Computed values

| Compound | Symmetry | Functional | Result | observed |
|---|---|---|---|---|
| V18PtSi18As17 | P4mm | r²SCAN | mass per unit volume 6.23 g/cm³; signed distance to the hull of all other phases (positive above) 63 meV/atom; E<sub>coh</sub> 4.55 eV atom⁻¹; total density of states (TDOS) at E<sub>F</sub> 0.34 per eV per atom | - |
| SrLa2Ni9In6 | P6/mmm | r²SCAN | mass per unit volume 8.06 g/cm³; signed distance to the hull of all other phases (positive above) 70 meV/atom; E<sub>coh</sub> 3.94 eV atom⁻¹; total density of states (TDOS) at E<sub>F</sub> 0.56 per eV per atom | - |
| LiMgHf2B6 | P-3m1 | r²SCAN | mass per unit volume 6.90 g/cm³; signed distance to the hull of all other phases (positive above) 17 meV/atom; E<sub>coh</sub> 6.02 eV atom⁻¹; total density of states (TDOS) at E<sub>F</sub> 0.06 per eV per atom | - |
| LiMg4RhF12 | I41md | r²SCAN | mass per unit volume 3.68 g/cm³; signed distance to the hull of all other phases (positive above) 15 meV/atom; E<sub>coh</sub> 4.66 eV atom⁻¹ | - |
| YZrOs<sub>4</sub> | P6<sub>3</sub>mc, hexagonal | r²SCAN | mass per unit volume 15.06 g/cm³; signed distance to the hull of all other phases (positive above) 20 meV/atom; E<sub>coh</sub> 7.41 eV atom⁻¹; total density of states (TDOS) at E<sub>F</sub> 0.86 per eV per atom | - |
| rocksalt thorium mononitride | - | r2SCAN+rVV10 | mass per unit volume 11.89 g/cm³; E<sub>coh</sub> 7.33 eV atom⁻¹; total density of states (TDOS) at E<sub>F</sub> 0.504 per eV per atom | density = 11.9 g/cm³, cohesive energy = 1426 kJ/mol (heats of formation) |
| MnNi<sub>2</sub>Ag<sub>3</sub> | Fd-3m, cubic | r²SCAN | mass per unit volume 9.46 g/cm³; signed distance to the hull of all other phases (positive above) 163 meV/atom; E<sub>coh</sub> 3.48 eV atom⁻¹; total density of states (TDOS) at E<sub>F</sub> 0.36 per eV per atom | - |
| Ba<sub>2</sub>Ca<sub>2</sub>MgSi<sub>2</sub>N<sub>6</sub> | C2/c, monoclinic | r²SCAN | mass per unit volume 4.34 g/cm³; E<sub>coh</sub> 4.91 eV atom⁻¹ | - |
| HfTa2V2C4As | P63/mmc | r²SCAN | mass per unit volume 10.89 g/cm³; signed distance to the hull of all other phases (positive above) -11 meV/atom; E<sub>coh</sub> 7.26 eV atom⁻¹; total density of states (TDOS) at E<sub>F</sub> 0.24 per eV per atom | - |
| Co<sub>3</sub>Pt | P2<sub>1</sub>/m, monoclinic | r²SCAN | mass per unit volume 12.75 g/cm³; signed distance to the hull of all other phases (positive above) 97 meV/atom; E<sub>coh</sub> 4.99 eV atom⁻¹; total density of states (TDOS) at E<sub>F</sub> 0.81 per eV per atom | - |
| Er2Ti2O7 | Fd-3m | HSE06 | mass per unit volume 7.18 g/cm³; signed distance to the hull of all other phases (positive above) 5 meV/atom | density = 7000 kg/m³ |
| HfB<sub>2</sub>O<sub>5</sub> | P3<sub>1</sub>21, trigonal | r²SCAN | mass per unit volume 6.97 g/cm³; signed distance to the hull of all other phases (positive above) 126 meV/atom; E<sub>coh</sub> 7.03 eV atom⁻¹ | - |
| Ti<sub>4</sub>W<sub>6</sub>O<sub>25</sub> | Cmc2<sub>1</sub>, orthorhombic | r2SCAN+U | mass per unit volume 4.73 g/cm³; signed distance to the hull of all other phases (positive above) 63 meV/atom | - |
| Zr<sub>3</sub>B<sub>4</sub>Bi<sub>2</sub> | P-3m1, trigonal | r2SCAN+rVV10 | mass per unit volume 8.41 g/cm³; E<sub>coh</sub> 6.14 eV atom⁻¹; total density of states (TDOS) at E<sub>F</sub> 0.237 per eV per atom | - |
| Mn<sub>2</sub>GeO<sub>6</sub> | Cmmm, orthorhombic | r²SCAN | mass per unit volume 5.57 g/cm³; signed distance to the hull of all other phases (positive above) 2 meV/atom; E<sub>coh</sub> 4.99 eV atom⁻¹ | - |
| hexagonal FeGe | P6/mmm | r²SCAN | mass per unit volume 7.27 g/cm³; signed distance to the hull of all other phases (positive above) 58 meV/atom; E<sub>coh</sub> 4.26 eV atom⁻¹; total density of states (TDOS) at E<sub>F</sub> 0.64 per eV per atom | - |